Calculated properties

formula  symmetry  system  method  ΔE_f [eV per atom]
Al3Th2Ti  R-3m  -  DFT-r2SCAN  -0.40
Al2O5V  C2/c  -  r2SCANh  -3.07
CrO4Pd  Cmmm  -  DFT-r2SCAN  -1.30
BaIn4Te7  Pmn21  -  DFT-HSE06  -0.70
scheelite-type ScVO4  I41/a  -  r2SCANh  -3.13
C5Ni3Y4  C2/m  -  DFT-r2SCAN  -0.42
CaO6Ta2  Pbcn  -  DFT-HSE06  -3.10
Ni2PbGe  Pbcm  -  DFT-r2SCAN  -0.08
Ba10GdY4Cu15O35  Pmmm  -  DFT-r2SCAN  -2.05
CuGa2Ta  P4/mmm  -  DFT-r2SCAN  -0.20
HfHg  P4/nmm  -  optB86b-vdW  -0.09
Ga2MoTi3  P-3m1  -  DFT-r2SCAN  -0.51
BaTi(PO4)2  C2/m  -  DFT-r2SCAN  -2.97
Sc2SeSi  Cmcm  -  r2SCAN+rVV10  -1.40
CoFe  P4/mmm  NM calculation  DFT-r2SCAN  0.61
Al8Fe4Nd  I4/mmm  -  DFT-r2SCAN  -0.35
Ga12RuY4  Im-3m  -  DFT-r2SCAN  -0.61
FeB4  Pnnm  -  DFT-r2SCAN  -0.09
Pm2RhSi3  P6/mmm  -  DFT-r2SCAN  -0.99
Ac2Ge2Te  Cmmm  -  r2SCAN+rVV10  -1.12
Fe3GaSi2  P6/mmm  -  r2SCAN+rVV10  -0.21
Cu3PSSe3  Cm  -  DFT-HSE06  -0.29
C15 Co2Ta  Fd-3m  -  DFT-r2SCAN  -0.10
Cl3F6HOPSb  Pnma  -  r2SCAN+rVV10  -1.93